## ZrVW$_4$ in F$\bar{4}$3m, #216, lattice parameters set to ZrNbW$_4$ values
HISS results
density of states within about 0.2 eV of the Fermi level: 0.396 states/eV per atom

## In3GaP4 in P-4m2
HSE results
energy of formation: -0.36 eV per atom